With r2SCAN+U, we obtain for FeSiP₂O₈ [C2/m] a maximum local magnetic moment of 3.40 μB, a magnetisation μ_0M of 0.00 T and a min(E_non-FM) − E_FM of 0.0 meV per magnetic atom.
With r2SCAN, we obtain for GdTiMoN4 [C2/m] a maximum local magnetic moment of 6.87 μB, a magnetisation μ_0M of 1.02 T, an unsigned degree of spin polarisation at E_F of 8 % and a min(E_non-FM) − E_FM of 1 meV per magnetic atom.
With r2SCAN+U, we obtain for MgMnC₂O₆ [R3̄] a maximum local magnetic moment of 4.32 μB, a magnetisation μ_0M of 0.00 T and a min(E_non-FM) − E_FM of -1 meV per magnetic atom.
Calculations on GaCo₃ [P6₃/mmc] with r2SCAN yield a maximum local magnetic moment of 1.77 μB, a magnetisation μ_0M of 1.27 T, an unsigned degree of spin polarisation at E_F of 73 % and a min(E_non-FM) − E_FM of 23 meV per magnetic atom.
With r2SCAN+U, we obtain for Mn₃O₈H₄ [R3m] (remark: the magnetic order is undecided) a maximum local magnetic moment of 2.54 μB, a magnetisation μ_0M of 0.79 T and a min(E_non-FM) − E_FM of 0.0 meV per magnetic atom.
With r2SCAN, we obtain for CuK₂F₅ [Pnma] a maximum local magnetic moment of 1.15 μB, a magnetisation μ_0M of 0.00 T and a min(E_non-FM) − E_FM of -99 meV per magnetic atom.
Calculations on Co₂H [Pnnm] with PBE yield a maximum local magnetic moment of 1.46 μB, a magnetisation μ_0M of 1.46 T, an unsigned degree of spin polarisation at E_F of 57 % and a min(E_non-FM) − E_FM of 123 meV per magnetic atom.
Calculations on Mn₂MgSr₂Sb₂O₂ [I4/mmm] with r2SCAN yield a maximum local magnetic moment of 4.03 μB, a magnetisation μ_0M of 0.00 T and a min(E_non-FM) − E_FM of -378 meV per magnetic atom.
Calculations on NiFeKAs₂ [I4̄m2] with r2SCAN yield a maximum local magnetic moment of 2.56 μB, a magnetisation μ_0M of 0.00 T, an unsigned degree of spin polarisation at E_F of 0.0 % and a min(E_non-FM) − E_FM of -134 meV per magnetic atom.
Calculations on NiFrO [Cmcm] with r2SCAN yield a maximum local magnetic moment of 0.63 μB, a magnetisation μ_0M of 0.00 T and a min(E_non-FM) − E_FM of -12 meV per magnetic atom.
Calculations on PtCeSi [P6₃/mmc] with r2SCAN yield a maximum local magnetic moment of 0.82 μB, a magnetisation μ_0M of 0.00 T, an unsigned degree of spin polarisation at E_F of 0.0 % and a min(E_non-FM) − E_FM of -13 meV per magnetic atom.
Calculations on Mn2Fe [P-3m1] with r2SCAN yield a maximum local magnetic moment of 3.56 μB, a magnetisation μ_0M of 0.25 T, an unsigned degree of spin polarisation at E_F of 21 % and a min(E_non-FM) − E_FM of -167 meV per magnetic atom.
Calculations on PtFeSb₄ [P2/m] with r2SCAN yield a maximum local magnetic moment of 1.58 μB, a magnetisation μ_0M of 0.00 T, an unsigned degree of spin polarisation at E_F of 0.0 % and a min(E_non-FM) − E_FM of -16 meV per magnetic atom.
Calculations on FeLa₂LiO₆ [C2/m] with r2SCAN yield a maximum local magnetic moment of 2.37 μB, a magnetisation μ_0M of 0.00 T and a min(E_non-FM) − E_FM of -12.5 meV per magnetic atom.
Calculations on Co₂MnSc₃C₃ [Cccm] with r2SCAN yield a maximum local magnetic moment of 2.56 μB, a magnetisation μ_0M of 0.00 T, an unsigned degree of spin polarisation at E_F of 0.0 % and a min(E_non-FM) − E_FM of -65 meV per magnetic atom.
With r2SCAN, we obtain for Ag3F8 [P21/c] (remark: the magnetic order is undecided) a maximum local magnetic moment of 0.54 μB and a min(E_non-FM) − E_FM of -1 meV per magnetic atom.